Calculated properties

Within DFT-r2SCAN, Rh5PdZn6 in Cmmm is found to have a perceptual lightness L* of 77, a CIELAB a* (+ red, − green) of -1, a yellowness (b*) of 0.00 and a chroma in the CIE L*a*b* colour space of 1.
Within DFT-r2SCAN, Hf$_{2}$Pt$_{3}$Zn in P4mm, no. 99 is found to have a perceptual lightness L* of 72, a CIELAB a* (+ red, − green) of -3, a yellowness (b*) of -1 and a chroma in the CIE L*a*b* colour space of 3.
Within DFT-r2SCAN, trigonal LaYZn2Ga2 in P-3m1 is found to have a perceptual lightness L* of 75, a CIELAB a* (+ red, − green) of 0.00, a yellowness (b*) of 7 and a chroma in the CIE L*a*b* colour space of 7.
Y$_{5}$W$_{2}$C$_{7}$ in Cmmm, no. 65 was studied in DFT-r2SCAN, where its perceptual lightness L* equals 71, its CIELAB a* (+ red, − green) equals -3, its yellowness (b*) equals -1 and its chroma in the CIE L*a*b* colour space equals 3.